Simulation summary

formula  symmetry  functional  result
Ti7Ge  Pm-3  r²SCAN+SOC  density of states within about 0.2 eV of the Fermi level 1.492 states/eV per atom
HfTiWC2  R3m  r²SCAN  density of states within about 0.2 eV of the Fermi level 0.258 states/eV per atom
Mg2Ga  P4/nmm  WC  density of states within about 0.2 eV of the Fermi level 0.348 states/eV per atom
FeIr2Al3  P4/mmm  PBEsol  density of states within about 0.2 eV of the Fermi level 0.533 states/eV per atom; shear modulus (Hill average) 135.6 GPa; Young's modulus (Hill average) 340.1 GPa; elastic constant C11 396.2 GPa; elastic constant C12 146.0 GPa; elastic constant C13 148.0 GPa